DFT results

We ran B3LYP-D4/C-PCM with no outer waters on aqueous [TiO(C2H4NO2)2(OH)2]²⁻ (distorted octahedral, singlet, ligand bound by 2 amine N and 1 carboxyl O; ligand, in any protonation state: glycinate) and found that its r(Ti–O_carboxyl) is 2.152 angstrom, its minimum Ti–N(amine) bond distance is 2.285 angstrom, its longest ligand Ti–N(amino) bond distance is 2.659 angstrom, its bond length R(Ti–O_oxo) is 1.675 angstrom, its shortest Ti–O(hydroxide) distance is 1.923 angstrom and its max. titanium–hydroxide bond length r(Ti–OH) is 1.928 angstrom.

We ran r2SCAN on Al on Si's site next to Ti on Hf's site in HfSiO4 (I41/amd) (in its lowest form at each charge) (remark: the supercell may bias an open shell's anisotropy; not checked against measurements) and found that its lowest eigenvalue of the elastic dipole tensor in charge state +1, with the Fermi level at the VBM (positive for lattice expansion) is -5.5 eV, its middle principal elastic dipole moment at charge +1, Fermi level at VBM (sign convention: positive expands the crystal) is -3.2 eV and its maximum eigenvalue of the elastic dipole tensor Pij for q = +1 and EF = E_VBM (positive = expansive) is 5.2 eV.

When an O atom (bonded to 3 Ga; 3.39 Å from the defect) at interstitial H (charge -1; as a hydroxyl; nearest metals Ga at 2.4 Å, Ga at 2.6 Å, Ga at 2.8 Å, Ga at 2.8 Å and Ga at 2.9 Å) in glassy Ga₂O₃ is calculated with LAK on r²SCAN geometries (remark: such values missed their lab check; a learned potential made the glass; metals trap two of the electrons), the NQCC C_Q for ¹⁷O is 5.39 MHz.

When an ordered monolayer of the sulfonic acid C4H10O3S (R-SO3H → RSO3* + ½ H2, R = butyl) on bare Ir(111) (5.24 molecules per nm², 1 per cell) is calculated with rev-vdW-DF2 (remark: not checked against measurements), the work function of the bare surface is 5.79 eV.